First-principles data

At the r2SCAN+rVV10 level, Ir1 Ni1 (R-3m, no. 166) shows a density of states within about 0.4 eV of the Fermi level of 1.330 states/eV per atom.

At the MACE-MPA-0 (machine-learned potential) level, the Co1 Pd3(100) surface (I4/mmm, no. 139) (5.7 Å thin film) shows a surface energy of 1.7 J/m2.